Calculated properties

AlB2-type TaB2 (P6/mmm), +5.4% shear strain between [1-100] and [0001] | DFT (PBEsol) | average nearest-neighbour interatomic distance: 1.972 Å | minimum first-shell coordination distance d_min of B: 1.779 Å | longest center-to-vertex distance in the B coordination polyhedron: 1.783 Å
LaC2 (I4/mmm), on the lattice of CaC2 | r2SCAN meta-GGA | average nearest-neighbour interatomic distance: 1.710 Å | La-site bond length averaged over the 10 nearest neighbours: 2.762 Å
Li₂ZrN₂ (P-3m1), +1.6% biaxial strain in (0001), no Poisson relaxation | DFT (PBEsol) | average nearest-neighbour interatomic distance: 2.133 Å | minimum first-shell coordination distance d_min of N: 2.103 Å | longest center-to-vertex distance in the N coordination polyhedron: 2.254 Å
LiCu2Al (Fm-3m), on the lattice of LiAg2Al | DFT (PBEsol) | average nearest-neighbour interatomic distance: 2.701 Å | Cu-site bond length averaged over the 8 nearest neighbours: 2.701 Å